Computed values

| compound | case | theory | remark | Hf 4f7/2 BE (vs. E_vac of the adsorbate-free surface, one-point calibration to experiment) [eV] |
|---|---|---|---|---|
| bare monoclinic HfO2(001) | surface Hf atom (bonded to 5 O, and to F of the adsorbate; 0.9 Å below the adsorbate-free surface's top heavy atom; one of 3 alike) beside reacted ClF3 (split into ClF (on O) and 2 × F (on Hf)), coverage 0.95 per nm² | r2SCAN ΔSCF on r2SCAN+rVV10 geometries | its lab check passed, but had no case like this; the surface is metastable, as it has a lower form; its calibration, in a metal, may not carry over; other products may be lower; less sure for a transition metal in a compound | 22.28 |